Computed values

We ran PBEsol on r2SCAN geometries on one impact of a neutral 35 eV Ar atom on clean W(110) (impact along the surface normal, target point offset 0.1 Å from the highest W, initial lateral distances 0.10 Å to top W and 1.48 Å to subsurface W (2.1 Å deep), substrate temperature 0 K, at the time of maximum force on the incident particle) (remark: not checked against measurements; one trajectory, not a mean) and found that its E_pot relative to the resting slab plus the isolated projectile is 28.44 eV.
When one impact of a neutral 25 eV Ar atom on Si(100)-(2×1) surface with all dimers doubly occupied by Cl (one per dimer atom) (incident along the normal, aimed at a point 0.1 Å from the middle of the widest gap between the top atoms, on a line that passes 1.90 Å from Si 1.2 Å below the top and 0.15 Å from Si 2.5 Å below the top, slab at 0 K, at the moment of the greatest force on the projectile) is calculated with r2SCAN+rVV10 on r2SCAN geometries (remark: not checked against measurements; one trajectory, not a mean), the E_pot relative to the resting slab plus the isolated projectile is 13.62 eV.
When one impact of a neutral 6.8 eV Xe atom on clean Pt(111) (configuration of maximum force on the projectile, approach at 45° from perpendicular, extrapolated incoming path passing two first-layer Pt atoms at 0.97 and 1.34 Å, target temperature 0 K) is calculated with RPBE on r2SCAN geometries (remark: not checked against measurements; one trajectory, not a mean), the E_pot relative to the resting slab plus the isolated projectile is 3.73 eV.
We ran RPBE on r2SCAN geometries on one impact of a neutral 5 eV Ar atom on graphite(0001) (incident at 45° from the normal, on a line that passes 2.00 Å from C at the top and 1.01 Å from C at the top, slab at 0 K, at the moment of the greatest force on the projectile) (remark: not checked against measurements; one trajectory, not a mean) and found that its E_pot relative to the resting slab plus the isolated projectile is 2.19 eV.
When one impact of a neutral 15 eV Ar atom on clean monoclinic HfO₂(-111) surface (incident along the normal, aimed at a point 0.1 Å from the middle of the widest gap between the top atoms, on a line that passes 0.30 Å from O 2.0 Å below the top and 1.78 Å from Hf 1.5 Å below the top, slab at 0 K, at the moment of the greatest force on the projectile) is calculated with PBEsol on r2SCAN geometries (remark: not checked against measurements; one trajectory, not a mean), the E_pot relative to the resting slab plus the isolated projectile is 9.50 eV.